First-principles data

crystal, space group, case, method, result
HgGeS, "Pmmn, No. 59", -, r2SCAN+rVV10, density 7.11 g/cm³; energy above competing phases 83 meV/atom; cohesive energy 2.74 eV/atom; states at Fermi level 0.05 per eV per atom
Nb₆PdGa, "Pm-3, No. 200", -, DFT (r2SCAN), volume 17.3 Å³/atom
(010)-oriented wurtz-stannite copper cadmium tin sulfide surface, -, -, r2SCAN+rVV10, ionization energy 5.27 eV
tetragonal SiS2, I-42d, -, DFT (r2SCAN), lattice thermal conductivity in its best direction at 300 K by the Boltzmann equation in r2SCAN 16.54 W/(m K)
KCu₂NbS₄, "Ama2, No. 40", -, hybrid DFT (HSE06), calculated band gap 2.73 eV
Ta3SiN2, P63/mmc, -, DFT (r2SCAN), energy of formation -0.70 eV/atom
Mg5CdO6, P-3m1, temperature: 300, DFT (r2SCAN), lattice thermal conductivity in its best direction at 300 K by the Boltzmann equation in r2SCAN 16.86 W/(m K); mean lattice thermal conductivity with one isotope of each element at 300 K by the Boltzmann equation in r2SCAN 14.31 W/(m K); share of the heat-carrying phonons' scattering that is by four-phonon collisions at 300 K by the Boltzmann equation in r2SCAN 8.6 %; free path beyond which half of the heat is carried at 300 K by the Boltzmann equation in r2SCAN 11.7 nm; lattice thermal conductivity along a at 300 K by the Boltzmann equation in r2SCAN 16.86 W/(m K); lattice thermal conductivity along b at 300 K by the Boltzmann equation in r2SCAN 16.86 W/(m K)
Mg₃Se₂S, "Cmc2₁, No. 36", -, hybrid DFT (HSE06), calculated band gap 3.85 eV
orthorhombic MgGeN2, Pna21, "temperature: 300, grain: 20, mass of: Ge, mass: 28.1", "Boltzmann equation in r2SCAN, with Ge's mass set to 28.1", "mean lattice thermal conductivity at 300 K by the Boltzmann equation in r2SCAN, with one element's mass changed 77.23 W/(m K); lattice thermal conductivity in its best direction at 300 K by the Boltzmann equation in r2SCAN, with one element's mass changed 78.52 W/(m K); lattice thermal conductivity in its worst direction at 300 K by the Boltzmann equation in r2SCAN, with one element's mass changed 76.49 W/(m K); ratio of the best direction's lattice thermal conductivity to the worst's at 300 K by the Boltzmann equation in r2SCAN, with one element's mass changed 1.03; mean lattice thermal conductivity with one isotope of each element at 300 K by the Boltzmann equation in r2SCAN, with one element's mass changed 83.30 W/(m K); mean width of the phonons, as a share of their frequency, at 300 K by the Boltzmann equation in r2SCAN, with one element's mass changed 0.35 %"
(112)-oriented Ta₇W₅ surface, "P4/mmm, No. 123", -, DFT (r2SCAN), work function 4.41 eV
Gd₃AlS₆, "Cmc2₁, No. 36", -, "HSE06, on the structure from r2SCAN, of the electrons alone, at long wavelengths", birefringence 0.045; refractive index 2.352
zinc blende silicon carbide, -, -, "r2SCAN with the gap of HSE06, with independent particles", film's extinction coefficient k at 193 nm 0.52; film's refractive index n at 193 nm 3.75
Sr₆CdHf(BO₃)₆, "R-3, No. 148", -, hybrid DFT (HSE06), net moment 0.00 μB/atom
chalcopyrite copper aluminum disulfide, "I-42d, No. 122", -, "a model fitted to full electron-phonon transport (PBEsol, on bands fitted to HSE06's, with spin-orbit coupling)", "best power factor with holes, as a mean over directions, by a model fitted to full matrix elements 9.5 μW/(cm K²)"
YTi₂Fe₉, "R-3m, No. 166", -, DFT (r2SCAN), shear modulus 85 GPa; Young's modulus 212 GPa
ScPtAl, "P-62m, No. 189", -, DFT-PBEsol, net moment 0.00 μB/atom